Simulation summary

MS1 gives Nb2Ta (space group C2/m) (+0.5% uniaxial strain along [100]) a density of states within about 0.2 eV of the Fermi level of 1.413 states/eV per atom, a mean Fermi velocity of 4.768 10⁵ m/s, an energy relative to the unstrained cell of 0.168 meV/atom and a uniaxial stress, positive in tension of 0.599 GPa. r2SCAN meta-GGA gives TiRuAl5 (space group P4/mmm) a density of states within about 0.2 eV of the Fermi level of 0.389 states/eV per atom. BEEF-vdW gives Cr2Ir (space group Cmcm) (+1.12% shear strain between [100] and [010]) a density of states within about 0.2 eV of the Fermi level of 1.250 states/eV per atom, an energy relative to the unstrained cell of 0.707 meV/atom and a shear stress of 1.585 GPa. SCAN gives SrFe2C2 (space group I4/mmm) a density of states within about 0.2 eV of the Fermi level of 0.545 states/eV per atom. HSE06 hybrid DFT gives TaNbWMo (space group I4/mmm) (-0.5% biaxial strain in the (001) plane) a density of states within about 0.2 eV of the Fermi level of 0.579 states/eV per atom, an energy relative to the unstrained cell of 0.834 meV/atom and a mean in-plane stress, positive in tension of -2.012 GPa. DFT-LDA gives HfZrVN3 (space group P3m1) (remark: not the ground state; doubtful) a density of states within about 0.2 eV of the Fermi level of 0.515 states/eV per atom. DFT (PBEsol) gives ScAg2Zn3 (space group P6/mmm) (on the lattice of ScPd2Zn3) a density of states within about 0.2 eV of the Fermi level of 0.444 states/eV per atom, a Drude plasma energy (mean over directions) of 4.892 eV, a Drude plasma energy (in the basal plane) of 4.176 eV, a Drude plasma energy (along c) of 6.076 eV, a resistivity times mean free path, ρλ (mean over directions) of 13.31 10⁻¹⁶ Ω m² and a resistivity times mean free path, ρλ (in the basal plane) of 15.95 10⁻¹⁶ Ω m². DFT-LDA gives TiVC2 (space group P3m1) (on the lattice of TiSiC2) a density of states within about 0.2 eV of the Fermi level of 0.555 states/eV per atom and a mean Fermi velocity of 3.182 10⁵ m/s. HISS gives 211 MAX phase V2AlC (-0.5% biaxial strain in the (10-10) plane) a density of states within about 0.2 eV of the Fermi level of 0.397 states/eV per atom, an energy relative to the unstrained cell of 0.422 meV/atom and a mean in-plane stress, positive in tension of -1.728 GPa. r2SCAN meta-GGA gives ScCuIn (space group F-43m) a density of states within about 0.2 eV of the Fermi level of 1.071 states/eV per atom, a mean Fermi velocity of 2.907 10⁵ m/s, a Drude plasma energy (mean over directions) of 3.889 eV and a resistivity times mean free path, ρλ (mean over directions) of 12.89 10⁻¹⁶ Ω m². DFT (PBEsol) gives Ge2Si2C (space group R3m) (+1.2% biaxial strain in the (0001) plane) a density of states within about 0.2 eV of the Fermi level of 0.142 states/eV per atom, an energy relative to the unstrained cell of 2.380 meV/atom and a mean in-plane stress, positive in tension of 1.986 GPa. r2SCAN meta-GGA gives W4VRu (space group P4/mmm) a density of states within about 0.2 eV of the Fermi level of 0.853 states/eV per atom, a Drude plasma energy (mean over directions) of 3.997 eV, a Drude plasma energy (in the basal plane) of 4.293 eV, a Drude plasma energy (along c) of 3.326 eV, a resistivity times mean free path, ρλ (mean over directions) of 11.52 10⁻¹⁶ Ω m² and a resistivity times mean free path, ρλ (in the basal plane) of 10.05 10⁻¹⁶ Ω m². r2SCAN+rVV10 predicts that NiZnGaAl (space group F-43m) has a density of states within about 0.2 eV of the Fermi level of 0.420 states/eV per atom and a mean Fermi velocity of 6.900 10⁵ m/s. GAM gives Nb2GaC MAX phase (+2.4% biaxial strain in the (10-10) plane) a density of states within about 0.2 eV of the Fermi level of 0.417 states/eV per atom, an energy relative to the unstrained cell of 16.97 meV/atom and a mean in-plane stress, positive in tension of 7.908 GPa. HISS predicts that Ru7Ir (space group Cmm2) has a density of states within about 0.2 eV of the Fermi level of 0.633 states/eV per atom. mBEEF predicts that TiPd5 (space group Cmmm) has a density of states within about 0.2 eV of the Fermi level of 0.557 states/eV per atom. r2SCAN meta-GGA gives La4AlGa3 (space group Cm) (-1% biaxial strain in the (001) plane) a density of states within about 0.2 eV of the Fermi level of 0.744 states/eV per atom, an energy relative to the unstrained cell of 1.505 meV/atom and a mean in-plane stress, positive in tension of -0.853 GPa. DFT-LDA predicts that AgCu2Al (space group Ama2) (on the lattice of AgCu2Sn) has a density of states within about 0.2 eV of the Fermi level of 0.365 states/eV per atom. r2SCAN+SOC predicts that Ti8CN (space group Fm-3m) has a density of states within about 0.2 eV of the Fermi level of 1.221 states/eV per atom. r2SCAN meta-GGA gives TiCo3Al2 (space group P4/mmm) a density of states within about 0.2 eV of the Fermi level of 0.380 states/eV per atom, a spin polarisation near the Fermi level of 63.80 % and a largest spin moment on one atom of 0.771 μB. r2SCAN+D3(BJ)+SOC predicts that Sr2ScAg3 (space group P4/mmm) has a density of states within about 0.2 eV of the Fermi level of 0.736 states/eV per atom. WC predicts that Sc3Ru3BP2 (space group P-62m) has a density of states within about 0.2 eV of the Fermi level of 0.222 states/eV per atom. DFT (PBEsol) predicts that Ru2N (space group R-3m) (at 8 GPa) has a density of states within about 0.2 eV of the Fermi level of 0.985 states/eV per atom and a mean Fermi velocity of 4.668 10⁵ m/s. r2SCAN+rVV10 gives Hf2InC (space group R-3m) a density of states within about 0.2 eV of the Fermi level of 0.211 states/eV per atom and a mean Fermi velocity of 6.990 10⁵ m/s. BLYP gives In3AsSb2 (space group P3m1) a density of states within about 0.2 eV of the Fermi level of 0.073 states/eV per atom. optB86b-vdW gives LaAg3Ga (space group I4mm) a density of states within about 0.2 eV of the Fermi level of 0.702 states/eV per atom. DFT-LDA gives Zr2TiNiSi4 (space group Pm) a density of states within about 0.2 eV of the Fermi level of 0.488 states/eV per atom. WC gives Ta2Zr2GeSi (space group P4mm) a density of states within about 0.2 eV of the Fermi level of 0.676 states/eV per atom. DFT (PBEsol) gives AgAuSe2 (space group C2/m) a density of states within about 0.2 eV of the Fermi level of 0.204 states/eV per atom, a mean Fermi velocity of 4.838 10⁵ m/s, a shear modulus (Hill average) of 11.94 GPa, a Young's modulus (Hill average) of 32.97 GPa, a Poisson's ratio (Hill average) of 0.381 and a longitudinal speed of sound in a polycrystal of 2.655 km/s. rev-vdW-DF2 gives Y2ZrP3 (space group I4/mmm) (+1% biaxial strain in the (001) plane) a density of states within about 0.2 eV of the Fermi level of 0.270 states/eV per atom, an energy relative to the unstrained cell of 3.424 meV/atom and a mean in-plane stress, positive in tension of 2.641 GPa. r2SCAN meta-GGA gives tetragonal SrRuO3 (space group I4/mcm) (+2% uniaxial strain along [001], other dimensions held) a density of states within about 0.2 eV of the Fermi level of 0.268 states/eV per atom, a spin polarisation near the Fermi level of -81.99 %, a largest spin moment on one atom of 1.264 μB, an energy relative to the unstrained cell of 4.809 meV/atom and a uniaxial stress, positive in tension of 6.059 GPa. As measured, unstrained SrRuO3 (perovskite, Pnma) has an ordered moment of 1.4 μB (for Ru, neutron diffraction). r2SCAN meta-GGA predicts that Pb2CuO4 (space group I4/mmm) has a density of states within about 0.2 eV of the Fermi level of 0.381 states/eV per atom.